At the r²SCAN with HSE06 band edges level, a film of Ta on AlGaAs2(001) (remark: this method failed a lab check: a barrier's change between two contacts on one III–V crystal; this method failed a lab check: a barrier's change between two nitrides or other such compounds on Si or Ge) shows an electron barrier of 0.88 eV and a hole barrier of 0.86 eV.

At the r²SCAN with HSE06 band edges level, WSi2 on CdS(10-10) (remark: this method failed a lab check: a barrier's change between two contacts on one III–V crystal; this method failed a lab check: a barrier's change between two nitrides or other such compounds on Si or Ge) shows an electron barrier of 0.20 eV and a hole barrier of 1.96 eV.